Calculated properties

We ran LDA on CaMgTi2O6 (R3) and found that its theoretical band gap is 3.57 eV. We ran r2SCAN+D3(BJ) on ZrTiO4Br4 (C2) and found that its theoretical band gap is 2.30 eV. When SnGe (P-3m1) (at 4 GPa) is calculated with HSE06, the theoretical band gap is 0.00 eV. When Ba2GaTaO6 (Fm-3m) is calculated with B1WC, the theoretical band gap is 5.42 eV.